First-principles data

| compound | case | functional | remark | energy above the AbBcBbA BaAcAaB stacking [meV per unit cell] |
|---|---|---|---|---|
| a bilayer of MoSiGeN4 (N-Si-N-Mo-N-Ge-N from the bottom) on WSi2N4 midway between AbBcBbA BaAcAaB and AbBcBbA CbBaBbC stacking | sites lettered from the bottom, anions in capitals, strained to a common lattice | HSE06-D3(BJ) on r²SCAN+rVV10 geometries | not checked against measurements; sensitive to the layer spacing, which this method didn't relax | 53.72 |